Calculated properties

At the r²SCAN level, LiAsP<sub>2</sub>O<sub>7</sub> (P2<sub>1</sub>/c) shows a ρ of 2.55 g/cm^3, an energy relative to competing phases of 57 meV atom⁻¹ and an atomisation energy per atom of 4.91 eV atom⁻¹.
At the r2SCAN+rVV10 level, T-La<sub>2</sub>CuO<sub>4</sub> (I4/mmm) shows a ρ of 7.22 g/cm^3, an energy relative to competing phases of 17 meV atom⁻¹ and an atomisation energy per atom of 6.34 eV atom⁻¹. In experiments on La2CuO4 (Cmce), the density is 7.03 g/cm³ (single crystal, annealed in N2).
According to r2SCAN+rVV10, Rb<sub>2</sub>MgGeBr<sub>6</sub> (P2<sub>1</sub>/c) has a ρ of 4.11 g/cm^3, an energy relative to competing phases of 7 meV atom⁻¹ and an atomisation energy per atom of 3.16 eV atom⁻¹.
At the r²SCAN level, MgZnSi<sub>2</sub>As<sub>4</sub> (I-4) shows a ρ of 4.12 g/cm^3, an energy relative to competing phases of 14 meV atom⁻¹ and an atomisation energy per atom of 3.34 eV atom⁻¹.
According to r2SCAN+rVV10, 12R-PbI<sub>2</sub> has a ρ of 6.01 g/cm^3, an energy relative to competing phases of -732 meV atom⁻¹ and an atomisation energy per atom of 2.74 eV atom⁻¹. Experiment gives PbI2 (P-3m1) a density of 6.12 g/cm³ (specific gravity) and a cohesive energy of 1.97 eV per atom.
According to r²SCAN, Mn<sub>3</sub>AuZn (I4mm) has a ρ of 9.39 g/cm^3, an energy relative to competing phases of 41 meV atom⁻¹, an atomisation energy per atom of 3.13 eV atom⁻¹ and a DOS at E<sub>F</sub> of 0.42 per eV per atom.
At the r²SCAN level, Zr<sub>2</sub>CdZnAl<sub>4</sub> (P4/mmm) shows a ρ of 5.54 g/cm^3, an energy relative to competing phases of 40 meV atom⁻¹, an atomisation energy per atom of 3.98 eV atom⁻¹ and a DOS at E<sub>F</sub> of 0.24 per eV per atom.
At the r²SCAN level, Sc<sub>2</sub>GeB<sub>2</sub> (P-6m2) shows a ρ of 4.45 g/cm^3, an energy relative to competing phases of 128 meV atom⁻¹, an atomisation energy per atom of 5.64 eV atom⁻¹ and a DOS at E<sub>F</sub> of 0.53 per eV per atom.
According to r²SCAN, ZrAuGa (P-6m2) has a ρ of 10.70 g/cm^3, an energy relative to competing phases of -38 meV atom⁻¹, an atomisation energy per atom of 4.66 eV atom⁻¹ and a DOS at E<sub>F</sub> of 0.30 per eV per atom.
At the r2SCAN+rVV10 level, RbPdH2 (P4/mmm) shows a ρ of 5.33 g/cm^3, an energy relative to competing phases of 53 meV atom⁻¹, an atomisation energy per atom of 2.73 eV atom⁻¹ and a DOS at E<sub>F</sub> of 0.11 per eV per atom.
At the r²SCAN level, ordered In<sub>0.5</sub>Ga<sub>1.5</sub>Se<sub>3</sub> (P1) shows a ρ of 5.00 g/cm^3, an energy relative to competing phases of 9 meV atom⁻¹ and an atomisation energy per atom of 3.31 eV atom⁻¹.
At the r²SCAN level, LiPdIn<sub>2</sub> (Fm-3m) shows a ρ of 8.10 g/cm^3, an energy relative to competing phases of 7 meV atom⁻¹, an atomisation energy per atom of 3.13 eV atom⁻¹ and a DOS at E<sub>F</sub> of 0.25 per eV per atom.
At the r2SCAN+rVV10 level, Y2AsPo5 (Amm2) shows a ρ of 8.60 g/cm^3, an energy relative to competing phases of 106 meV atom⁻¹, an atomisation energy per atom of 3.78 eV atom⁻¹ and a DOS at E<sub>F</sub> of 0.44 per eV per atom.
According to r²SCAN, Ni(OH)2 (P41212) has a ρ of 4.34 g/cm^3, an energy relative to competing phases of 22 meV atom⁻¹ and an atomisation energy per atom of 4.08 eV atom⁻¹. Experimentally, Ni(OH)2 (P-3m1) has a density of 3.94 g/cm³ (X-ray).
At the r²SCAN level, hexagonal FeNiGe shows a ρ of 8.54 g/cm^3, an energy relative to competing phases of 52 meV atom⁻¹, an atomisation energy per atom of 4.53 eV atom⁻¹ and a DOS at E<sub>F</sub> of 0.47 per eV per atom.
According to r²SCAN, CsLiCaS<sub>2</sub> (I-4m2) has a ρ of 2.76 g/cm^3 and an energy relative to competing phases of 99 meV atom⁻¹.